Simulation summary

OH-functionalized amorphous Ta<sub>2</sub>O<sub>5</sub> at 4.7 OH/nm², etch step *Ta + *OH + HF(g) + NH3(g) → *Ta-F + H2O(g) + NH3(g) (HF turning OH into H2O, with NH3 as the proton's relay), at a site with one Ta that starts bonded to O at 1.88, O at 1.89, O at 1.90, O at 1.91 and O at 2.05 Å, 1.27 nm² cell; r²SCAN+rVV10 (remark: one patch of a glass that a learned potential made; the surface is metastable, as it has a lower form); length of the new tantalum–fluorine bond in the reaction product: 1.86 Å